Computed values

Compound & Space group & System & Method & Remark & Result \\
\hline
TaNb$_{2}$CN$_{2}$ & Immm & (001) surface, 14.2 Å thick & rev-vdW-DF2 & - & electron work function 3.8 eV \\
In$_{2}$BAs$_{3}$ & P3m1 & Sn$_\text{B}$, ε$_{biaxial}$ = +3%, strain plane (0001) in the ordered-cell basis, doping level 1/4 & revPBE & doubtful: the cells may differ in a second way, such as a distortion that only some of them made, so their differences needn't come from the stated change & density of states within about 0.4 eV of the Fermi energy 0.112 states/eV per atom \\
HfSSe & C2/m & free-standing 2D crystal, 3-layer stack & r²SCAN+D3(BJ) & - & EA 5.1 eV \\
Pt-Cd-Zn compound Pt$_{2}$CdZn & P4/mmm & (110) surface, 8.2 Å thick & PBEsol & - & electron work function 4.7 eV \\
IrCo2 & P-3m1 & - & r2SCAN & - & magnetic moment per atom 1.5 Bohr magnetons per atom \\
magnesium orthosilicate & P$\bar{3}$m1 & F$_\text{O}$ (site 1 of 2), 1 out of 24 & PBEsol & - & substitution energy E$_{sub}$ 2.9 eV \\
tin silicide (SnSi$_{2}$) & P3m1 & Mg$_\text{Si}$ (site 6 of 8), 1 out of 32 & r²SCAN+rVV10 & - & calculated ε(lowest unoccupied) − ε(highest occupied) 0.000 eV \\
potassium sodium fluoride (KNaF$_{2}$) & R$\bar{3}$m & - & PBEsol & - & heat of formation -2.7 eV atom⁻¹ \\
indium aluminum nitride (InAlN$_{2}$) & P3m1 & neutral N$_\text{i}$, 36-atom simulation cell, with respect to the elemental phases & r2SCAN & - & energy of formation 2.9 eV \\
tin & P6$_{3}$/mmc & - & PBEsol & - & cell length a 4.616 Å; unit-cell parameter c 15.10 Å \\
palladosilicide (palladium silicide) & - & - & r2SCAN & - & density of states within about 0.4 eV of the Fermi energy 0.213 states/eV per atom \\
InSb & - & (110) film, about 11 Å thick, with As for the outermost Sb & r2SCAN & - & calculated min. direct gap 0.771 eV \\